With r2SCAN, we obtain for EuCuSb (space group P63/mmc) an average on-site force constant of Eu of 64 N/m, an average on-site force constant of Cu of 71 N/m and an average on-site force constant of Sb of 119 N/m. With r2SCAN, we obtain for LaMg3 (space group Fm-3m) an average on-site force constant of La of 90 N/m and an average on-site force constant of Mg of 50 N/m.